First-principles data

compound & symmetry & theory & remark & net magnetization [μB per atom] \\
\hline
Li3Co2GaO6 & P-3m1 & r²SCAN+U & - & 0.00 \\
TbDy$_2$Ru & Pnma & r²SCAN & 4f moments left out & 0.00 \\
AuPS$_4$ & P$\bar{1}$ & rev-vdW-DF2 & - & 0.00 \\
Li$_4$CoTeO$_6$ & C2 & r²SCAN+U & the magnetic order is undecided & 0.25 \\
ZnCN2 & I-42d & HSE06+D3 & - & 0.00 \\
TlPbSe$_2$ & Pmmn & vdW-DF3-opt2 & - & 0.00 \\
TiZnGa2 & P4/mmm & r²SCAN & - & 0.00 \\
Nb$_{13}$In$_3$ & Amm2 & r²SCAN & - & 0.00 \\